GGA-PBE gives alpha-CdSO4 (No. 31) a rigidity modulus of 23 GPa and a Young's modulus of 61 GPa.

r²SCAN+rVV10 predicts that RbNa2AuSi4 (No. 59) has a rigidity modulus of 17.2 GPa and a Young's modulus of 43.5 GPa.

r²SCAN predicts that NaAu (No. 227) has a rigidity modulus of 12 GPa and a Young's modulus of 34 GPa.

r²SCAN+rVV10 predicts that Zr3Be4As (No. 166) has a rigidity modulus of 89.6 GPa and a Young's modulus of 218 GPa.

r²SCAN predicts that Lu2RhIn8 (P4/mmm) has a rigidity modulus of 30.8 GPa and a Young's modulus of 81 GPa.

r²SCAN predicts that ThPaC2 (No. 141) has a rigidity modulus of 74 GPa and a Young's modulus of 191 GPa.

r²SCAN+rVV10 gives Cs2HfF6 (No. 164) a rigidity modulus of 15 GPa and a Young's modulus of 37 GPa.

r²SCAN gives VWPt2 (No. 25) a rigidity modulus of 148 GPa and a Young's modulus of 380 GPa.

r²SCAN gives CaUO4 (R-3m) a rigidity modulus of 67 GPa and a Young's modulus of 175 GPa.

r²SCAN predicts that Zr3Pd2CuAl3 (P-62m) has a rigidity modulus of 44 GPa and a Young's modulus of 120 GPa.

r²SCAN predicts that CeRe2B6 (No. 71) has a rigidity modulus of 165 GPa and a Young's modulus of 413 GPa.

r²SCAN+rVV10 predicts that Tl2PbO2 (Pnma) has a rigidity modulus of 15 GPa and a Young's modulus of 39 GPa.

r²SCAN+rVV10 predicts that Ra5SrO(O2)5 (No. 123) has a rigidity modulus of 40 GPa and a Young's modulus of 102 GPa.

r²SCAN predicts that La2FeCrO6 (P21/c) has a rigidity modulus of 87 GPa and a Young's modulus of 224 GPa.

r²SCAN+U gives mullite-type Bi2Fe4O9 a rigidity modulus of 45.2 GPa and a Young's modulus of 116 GPa.

r²SCAN predicts that LiNi4ZnGe2 (No. 123) has a rigidity modulus of 46 GPa and a Young's modulus of 126 GPa.

r²SCAN+rVV10 predicts that BaAu2SnSe4 (No. 23) has a rigidity modulus of 11 GPa and a Young's modulus of 30 GPa.

r²SCAN gives Mo4NiB3 (I4/mcm) a rigidity modulus of 144.6 GPa and a Young's modulus of 376 GPa.

r²SCAN predicts that GdNiP (No. 194) has a rigidity modulus of 65 GPa and a Young's modulus of 167 GPa.

r²SCAN predicts that Ni3CoO4 (No. 221) has a rigidity modulus of 91 GPa and a Young's modulus of 240 GPa.

r²SCAN predicts that VOs (No. 221) (spin-paired calculation) has a rigidity modulus of 128 GPa and a Young's modulus of 338 GPa.

r²SCAN predicts that GdLuAl4 (F-43m) has a rigidity modulus of 69 GPa and a Young's modulus of 164 GPa.

r²SCAN+rVV10 gives beta-PtI2 (spin-paired calculation) a rigidity modulus of 11 GPa and a Young's modulus of 28 GPa.

r²SCAN gives LiEuSb (No. 187) a rigidity modulus of 26.7 GPa and a Young's modulus of 64 GPa.